First-principles data

Task: estimate the DFT-HSE06 result for Cs<sub>2</sub>SrMg<sub>2</sub>S<sub>4</sub> (C2/m, #12) (-0.8% biaxial strain in the (001) plane).
Answer: V/N 29.6 Å^3/atom